First-principles data

Q: What does PBEsol at r²SCAN's lattice give for a S_O-P_Si pair in alpha-quartz SiO2 (space group #154) (C1-symmetric defect with net charge -1) (remark: further local modes may be missing)?
A: The ⟨d(P–O)⟩ over 3 O neighbors of the defect P is 1.675 angstrom.